DFT results

HgSnS2 (P63mc, #186) / rVV10 / bulk modulus: 32 GPa
MgPt2Ga (I4/mmm, #139) / PET-OMat-S (machine-learned potential) / bulk modulus: 149 GPa
CsGaTe2 (P42/m) / LDA / bulk modulus: 12 GPa
Zr2NiAu (P4mm, #99) / PBEsol / bulk modulus: 139 GPa
Zn2HfSnO6 (R3, #146) / PBEsol0 / bulk modulus: 183 GPa
CdAl2SeTe3 (P1, #1) / MACE-MPA-0 (machine-learned potential) / bulk modulus: 31 GPa
Ba2Mg2P2O (P63/mmc, #194) / PBEsol / bulk modulus: 57 GPa
ordered Ba0.25Sr0.5Ca0.25Te (P2/m, #10) / PET-MAD-S 1.6+D3(BJ) (machine-learned potential) / bulk modulus: 37 GPa